Calculated properties

According to HSE06-D3(BJ)//r²SCAN+rVV10, the reaction O-AlMeCl* + OH → O-AlCl(OH)* + Me (ligand's substitution by a radical; following O-H* + AlMe2Cl → O-AlMeCl* + CH4; the grafted Al is bonded to one O and one OH of the surface) on alpha-cristobalite SiO₂ (101) surface, single silanol coverage 4.9 /nm² (surface cell area 1.63 nm²) (remark: not checked against measurements; a barrierless path may exist; the saddle may be that of another motion; the surface has already gained unpaired spins) has a barrier height referenced to the adsorbed state of 0.23 eV.